Q: What does r²SCAN give for Ti5CuSb3 (P63/mcm)?
A: The signed spin polarisation of the current (majority +, minority −) is 0.00 %, the lowest plasma frequency ω_p along any direction is 2.14 eV, the maximum plasma frequency over all directions is 3.19 eV, the ρ × λ is 23.3 10⁻¹⁶ Ω m², the best-axis ρλ product is 14.7 10⁻¹⁶ Ω m² and the ρλ along the worst axis is 33.0 10⁻¹⁶ Ω m².

Q: What does r²SCAN give for HfNb2C3 (P-3m1)?
A: The signed spin polarisation of the current (majority +, minority −) is 0.00 %, the lowest plasma frequency ω_p along any direction is 4.85 eV, the maximum plasma frequency over all directions is 5.68 eV, the ρ × λ is 12.3 10⁻¹⁶ Ω m², the best-axis ρλ product is 11.4 10⁻¹⁶ Ω m² and the ρλ along the worst axis is 14.6 10⁻¹⁶ Ω m².

Q: What does r²SCAN give for Cd2PdCa (Pnma)?
A: The signed spin polarisation of the current (majority +, minority −) is 0.00 %, the lowest plasma frequency ω_p along any direction is 3.75 eV, the maximum plasma frequency over all directions is 4.54 eV, the ρ × λ is 16.7 10⁻¹⁶ Ω m², the best-axis ρλ product is 14.4 10⁻¹⁶ Ω m² and the ρλ along the worst axis is 19.6 10⁻¹⁶ Ω m².

Task: estimate the r²SCAN result for Nb3ScC4 (Cmmm).
Answer: signed spin polarisation of the current (majority +, minority −) 0.00 %, lowest plasma frequency ω_p along any direction 4.84 eV, maximum plasma frequency over all directions 5.27 eV, ρ × λ 12.4 10⁻¹⁶ Ω m², best-axis ρλ product 11.4 10⁻¹⁶ Ω m² and ρλ along the worst axis 14.0 10⁻¹⁶ Ω m²

Q: What does r²SCAN give for PtBaLi2 (Pmmn)?
A: The signed spin polarisation of the current (majority +, minority −) is 0.00 %, the lowest plasma frequency ω_p along any direction is 2.04 eV, the maximum plasma frequency over all directions is 2.41 eV, the ρ × λ is 43.1 10⁻¹⁶ Ω m², the best-axis ρλ product is 39.3 10⁻¹⁶ Ω m² and the ρλ along the worst axis is 49.5 10⁻¹⁶ Ω m².

Task: estimate the r2SCAN+rVV10 result for Bi2Ba (Cmcm).
Answer: signed spin polarisation of the current (majority +, minority −) 0.00 %, √⟨v_F²⟩ 8.96 10⁵ m/s, lowest plasma frequency ω_p along any direction 0.90 eV, ρ × λ 33.7 10⁻¹⁶ Ω m², best-axis ρλ product 20.5 10⁻¹⁶ Ω m² and ρλ along the worst axis 289.0 10⁻¹⁶ Ω m²

Task: estimate the r²SCAN result for Ru5V4Mg (P4/mmm).
Answer: signed spin polarisation of the current (majority +, minority −) 12 %, lowest plasma frequency ω_p along any direction 1.59 eV, maximum plasma frequency over all directions 4.33 eV, ρ × λ 13.4 10⁻¹⁶ Ω m², best-axis ρλ product 9.4 10⁻¹⁶ Ω m² and ρλ along the worst axis 77.3 10⁻¹⁶ Ω m²

Task: estimate the r²SCAN result for Pt2Sc (Fd-3m).
Answer: signed spin polarisation of the current (majority +, minority −) 0.00 %, lowest plasma frequency ω_p along any direction 3.90 eV, maximum plasma frequency over all directions 3.90 eV, ρ × λ 13.0 10⁻¹⁶ Ω m², best-axis ρλ product 13.0 10⁻¹⁶ Ω m² and ρλ along the worst axis 13.0 10⁻¹⁶ Ω m²

Task: estimate the r2SCAN+rVV10 result for Nb3Si2 (P4/mbm).
Answer: signed spin polarisation of the current (majority +, minority −) 0.00 %, √⟨v_F²⟩ 3.80 10⁵ m/s, lowest plasma frequency ω_p along any direction 3.03 eV, ρ × λ 12.9 10⁻¹⁶ Ω m², best-axis ρλ product 11.4 10⁻¹⁶ Ω m² and ρλ along the worst axis 17.8 10⁻¹⁶ Ω m²

Q: What does r2SCAN+rVV10 give for Y4As3S (I4/mmm)?
A: The signed spin polarisation of the current (majority +, minority −) is 0.00 %, the √⟨v_F²⟩ is 8.18 10⁵ m/s, the lowest plasma frequency ω_p along any direction is 3.74 eV, the ρ × λ is 27.1 10⁻¹⁶ Ω m², the best-axis ρλ product is 26.0 10⁻¹⁶ Ω m² and the ρλ along the worst axis is 29.6 10⁻¹⁶ Ω m².

Task: estimate the r²SCAN result for Be2Ni (I4/mmm).
Answer: signed spin polarisation of the current (majority +, minority −) 44 %, lowest plasma frequency ω_p along any direction 6.24 eV, maximum plasma frequency over all directions 6.80 eV, ρ × λ 9.1 10⁻¹⁶ Ω m², best-axis ρλ product 8.4 10⁻¹⁶ Ω m² and ρλ along the worst axis 10.8 10⁻¹⁶ Ω m²

Q: What does r2SCAN+rVV10 give for Tl2Rh3S2 (R-3m)?
A: The signed spin polarisation of the current (majority +, minority −) is 0.00 %, the √⟨v_F²⟩ is 3.30 10⁵ m/s, the lowest plasma frequency ω_p along any direction is 2.90 eV, the ρ × λ is 19.0 10⁻¹⁶ Ω m², the best-axis ρλ product is 17.2 10⁻¹⁶ Ω m² and the ρλ along the worst axis is 20.1 10⁻¹⁶ Ω m².

Task: estimate the r²SCAN result for TiTe3 (titanium tritelluride) (P21/m).
Answer: signed spin polarisation of the current (majority +, minority −) 0.00 %, lowest plasma frequency ω_p along any direction 0.98 eV, maximum plasma frequency over all directions 6.07 eV, ρ × λ 25.5 10⁻¹⁶ Ω m², best-axis ρλ product 12.6 10⁻¹⁶ Ω m² and ρλ along the worst axis 211.4 10⁻¹⁶ Ω m²

Task: estimate the r2SCAN+rVV10 result for CdTl (P4/nmm).
Answer: signed spin polarisation of the current (majority +, minority −) 0.00 %, √⟨v_F²⟩ 11.60 10⁵ m/s, lowest plasma frequency ω_p along any direction 6.80 eV, ρ × λ 10.4 10⁻¹⁶ Ω m², best-axis ρλ product 9.4 10⁻¹⁶ Ω m² and ρλ along the worst axis 13.0 10⁻¹⁶ Ω m²

Task: estimate the r²SCAN result for Tl2AuLi3 (P4/mmm).
Answer: signed spin polarisation of the current (majority +, minority −) 0.00 %, lowest plasma frequency ω_p along any direction 6.84 eV, maximum plasma frequency over all directions 7.67 eV, ρ × λ 11.0 10⁻¹⁶ Ω m², best-axis ρλ product 10.5 10⁻¹⁶ Ω m² and ρλ along the worst axis 12.4 10⁻¹⁶ Ω m²

Task: estimate the r2SCAN+rVV10 result for Sc3Ir2 (I4/mmm).
Answer: signed spin polarisation of the current (majority +, minority −) 0.00 %, √⟨v_F²⟩ 4.35 10⁵ m/s, lowest plasma frequency ω_p along any direction 2.61 eV, ρ × λ 17.5 10⁻¹⁶ Ω m², best-axis ρλ product 9.5 10⁻¹⁶ Ω m² and ρλ along the worst axis 30.6 10⁻¹⁶ Ω m²

Q: What does r2SCAN+rVV10 give for Ti4La3O12 (Amm2)?
A: The signed spin polarisation of the current (majority +, minority −) is 0.00 %, the √⟨v_F²⟩ is 2.75 10⁵ m/s, the lowest plasma frequency ω_p along any direction is 1.87 eV, the ρ × λ is 32.3 10⁻¹⁶ Ω m², the best-axis ρλ product is 26.5 10⁻¹⁶ Ω m² and the ρλ along the worst axis is 40.5 10⁻¹⁶ Ω m².

Task: estimate the r²SCAN result for Nb2LaRb2O7 (Cmcm).
Answer: signed spin polarisation of the current (majority +, minority −) 0.00 %, lowest plasma frequency ω_p along any direction 0.05 eV, maximum plasma frequency over all directions 2.94 eV, ρ × λ 49.3 10⁻¹⁶ Ω m², best-axis ρλ product 32.1 10⁻¹⁶ Ω m² and √⟨v_F²⟩ 5.66 10⁵ m/s

Q: What does r2SCAN+rVV10 give for Hf2Ge (I4/mcm)?
A: The signed spin polarisation of the current (majority +, minority −) is 0.00 %, the √⟨v_F²⟩ is 5.11 10⁵ m/s, the lowest plasma frequency ω_p along any direction is 2.91 eV, the ρ × λ is 19.1 10⁻¹⁶ Ω m², the best-axis ρλ product is 11.1 10⁻¹⁶ Ω m² and the ρλ along the worst axis is 30.1 10⁻¹⁶ Ω m².

Q: What does r²SCAN give for TaHfC2 (R-3m)?
A: The signed spin polarisation of the current (majority +, minority −) is 0.00 %, the lowest plasma frequency ω_p along any direction is 5.06 eV, the maximum plasma frequency over all directions is 5.13 eV, the ρ × λ is 15.5 10⁻¹⁶ Ω m², the best-axis ρλ product is 14.9 10⁻¹⁶ Ω m² and the ρλ along the worst axis is 16.9 10⁻¹⁶ Ω m².

Q: What does r²SCAN give for tetragonal moly disilicide?
A: The signed spin polarisation of the current (majority +, minority −) is 0.00 %, the lowest plasma frequency ω_p along any direction is 2.15 eV, the maximum plasma frequency over all directions is 2.64 eV, the ρ × λ is 58.8 10⁻¹⁶ Ω m², the best-axis ρλ product is 50.1 10⁻¹⁶ Ω m² and the ρλ along the worst axis is 64.4 10⁻¹⁶ Ω m².

Q: What does r²SCAN give for Y6C2N (C2/m)?
A: The signed spin polarisation of the current (majority +, minority −) is 16 %, the lowest plasma frequency ω_p along any direction is 1.71 eV, the maximum plasma frequency over all directions is 3.08 eV, the ρ × λ is 25.0 10⁻¹⁶ Ω m², the best-axis ρλ product is 17.9 10⁻¹⁶ Ω m² and the ρλ along the worst axis is 53.2 10⁻¹⁶ Ω m².

Q: What does r²SCAN give for Cu3Au-type Au3Li?
A: The signed spin polarisation of the current (majority +, minority −) is 0.00 %, the lowest plasma frequency ω_p along any direction is 6.65 eV, the maximum plasma frequency over all directions is 6.65 eV, the ρ × λ is 12.0 10⁻¹⁶ Ω m², the best-axis ρλ product is 12.0 10⁻¹⁶ Ω m² and the ρλ along the worst axis is 12.0 10⁻¹⁶ Ω m².

Task: estimate the r²SCAN result for Ti8N5 (P-4m2).
Answer: signed spin polarisation of the current (majority +, minority −) 0.00 %, lowest plasma frequency ω_p along any direction 2.81 eV, maximum plasma frequency over all directions 2.87 eV, ρ × λ 20.2 10⁻¹⁶ Ω m², best-axis ρλ product 19.9 10⁻¹⁶ Ω m² and ρλ along the worst axis 20.7 10⁻¹⁶ Ω m²

Q: What does r²SCAN give for MgY3N (Pm-3m)?
A: The signed spin polarisation of the current (majority +, minority −) is 0.00 %, the lowest plasma frequency ω_p along any direction is 1.82 eV, the maximum plasma frequency over all directions is 1.82 eV, the ρ × λ is 34.8 10⁻¹⁶ Ω m², the best-axis ρλ product is 34.8 10⁻¹⁶ Ω m² and the ρλ along the worst axis is 34.8 10⁻¹⁶ Ω m².

Q: What does r2SCAN+rVV10 give for CuZr2S4 (Fd-3m)?
A: The signed spin polarisation of the current (majority +, minority −) is 0.00 %, the √⟨v_F²⟩ is 4.69 10⁵ m/s, the lowest plasma frequency ω_p along any direction is 3.29 eV, the ρ × λ is 21.7 10⁻¹⁶ Ω m², the best-axis ρλ product is 21.7 10⁻¹⁶ Ω m² and the ρλ along the worst axis is 21.7 10⁻¹⁶ Ω m².

Task: estimate the r2SCAN+rVV10 result for AgLi3Ge (R3m).
Answer: signed spin polarisation of the current (majority +, minority −) 0.00 %, √⟨v_F²⟩ 8.60 10⁵ m/s, lowest plasma frequency ω_p along any direction 3.90 eV, ρ × λ 15.6 10⁻¹⁶ Ω m², best-axis ρλ product 12.9 10⁻¹⁶ Ω m² and ρλ along the worst axis 27.4 10⁻¹⁶ Ω m²

Q: What does r2SCAN+rVV10 give for BiTe (P-3m1)?
A: The signed spin polarisation of the current (majority +, minority −) is 0.00 %, the √⟨v_F²⟩ is 2.95 10⁵ m/s, the lowest plasma frequency ω_p along any direction is 0.17 eV, the ω_p,a is 0.39 eV, the plasma frequency along the b axis is 0.39 eV and the c-axis plasma energy ħω_p is 0.17 eV.

Q: What does GGA-PBEsol give for Pb3Au (I-42m)?
A: The signed spin polarisation of the current (majority +, minority −) is 0.00 %.

Task: estimate the r²SCAN result for Ti4N3 (R-3m).
Answer: signed spin polarisation of the current (majority +, minority −) 0.00 %, lowest plasma frequency ω_p along any direction 3.29 eV, maximum plasma frequency over all directions 3.96 eV, ρ × λ 13.7 10⁻¹⁶ Ω m², best-axis ρλ product 11.3 10⁻¹⁶ Ω m² and ρλ along the worst axis 15.2 10⁻¹⁶ Ω m²

Q: What does r²SCAN give for Ti4MgN5 (I4/m)?
A: The signed spin polarisation of the current (majority +, minority −) is 0.00 %, the lowest plasma frequency ω_p along any direction is 4.23 eV, the maximum plasma frequency over all directions is 6.35 eV, the ρ × λ is 12.0 10⁻¹⁶ Ω m², the best-axis ρλ product is 7.8 10⁻¹⁶ Ω m² and the ρλ along the worst axis is 16.5 10⁻¹⁶ Ω m².

Task: estimate the r²SCAN result for Sc3SiC (Pm-3m).
Answer: signed spin polarisation of the current (majority +, minority −) 0.00 %, lowest plasma frequency ω_p along any direction 3.15 eV, maximum plasma frequency over all directions 3.15 eV, ρ × λ 18.9 10⁻¹⁶ Ω m², best-axis ρλ product 18.9 10⁻¹⁶ Ω m² and ρλ along the worst axis 18.9 10⁻¹⁶ Ω m²